Computed values

r2SCAN+rVV10 gives a vacuum-separated Hf0.5Zr0.5O2 (010) slab containing 8 cation planes and constructed from the antipolar orthorhombic structure (space group Pbca) (indexed on a 10.0 × 5.2 × 5.1 Å cell, Hf and Zr in alternate planes, bare) (remark: not checked against measurements) a diagonal component of the surface stress tensor along the 5.06 Å cell edge (tension positive) of -1.03 N/m, a surface stress in the in-plane direction orthogonal to the 5.06 Å edge of the surface cell (positive values tensile) of -2.94 N/m and an absolute value of the shear surface stress τxy with x parallel to the 5.06 Å lattice vector of 0.00 N/m. r2SCAN+rVV10 gives a freestanding (100)-oriented ZrO2 thin film 4 cation layers thick, cut from the ferroelectric orthorhombic Pca2_1 phase (polar axis c, with 2 × (O replaced by 2 F) on each face per 26 Å² cell) (remark: not checked against measurements) a diagonal component of the surface stress tensor along the 5.06 Å cell edge (tension positive) of 0.40 N/m, a surface stress in the in-plane direction orthogonal to the 5.06 Å edge of the surface cell (positive values tensile) of -0.45 N/m and an absolute value of the shear surface stress τxy with x parallel to the 5.06 Å lattice vector of 0.75 N/m.